At the optB88-vdW//rev-vdW-DF2 level, AlCl adsorbed on Mo(110) (supercell area of 1.12 nm²) (remark: not checked against measurements) shows an adsorption energy per adsorbate averaged over the adlayer, 13.4 per square nanometre, negative if bound of -2.04 eV.
At the rev-vdW-DF2 level, an adlayer of iPr-dad on Ni(111) (1.32 nm² cell, iPr-dad: 1,4-diisopropyl-1,4-diazabutadiene) (remark: not checked against measurements; a forced packing, past saturation) shows an adsorption energy per adsorbate averaged over the adlayer, 3.0 per square nanometre, negative if bound of -0.82 eV.
According to r2SCAN+rVV10//rev-vdW-DF2, surface-bound P(CH3)3 on the Al-terminated (001) plane of theta-phase CuAl2 (supercell area of 1.46 nm²) (remark: not checked against measurements) has an adsorption energy per adsorbate averaged over the adlayer, 0.7 per square nanometre, negative if bound of -1.32 eV, an adsorption energy per adsorbate averaged over the adlayer, 1.4 per square nanometre, negative if bound of -1.25 eV, an adsorption energy per adsorbate averaged over the adlayer, 2.1 per square nanometre, negative if bound of -1.19 eV and an adsorption energy per adsorbate averaged over the adlayer, 2.7 per square nanometre, negative if bound of -1.14 eV.
At the RPBE//rev-vdW-DF2 level, C6H6 adsorbed on Ru(0001) (supercell area of 1.59 nm²) (remark: not checked against measurements) shows an adsorption energy per adsorbate averaged over the adlayer, 0.6 per square nanometre, negative if bound of -0.65 eV, an adsorption energy per adsorbate averaged over the adlayer, 1.3 per square nanometre, negative if bound of -0.51 eV, an adsorption energy per adsorbate averaged over the adlayer, 1.9 per square nanometre, negative if bound of -0.45 eV and an adsorption energy per adsorbate averaged over the adlayer, 2.5 per square nanometre, negative if bound of -0.16 eV.